First-principles data

compound & space group & functional & theoretical VBM–CBM gap [eV] \\
\hline
SnBa$_3$TeS$_4$ & Cmcm, orthorhombic & HSE06 hybrid DFT & 2.76 \\
NpPu2As2N2 & C2/m & HSE06 hybrid DFT & 0.00 \\
Sc3Pd2Pt & P4/mmm & r2SCAN meta-GGA & 0.00 \\
Hf2ON2 & P1 & HSE06 hybrid DFT & 3.01 \\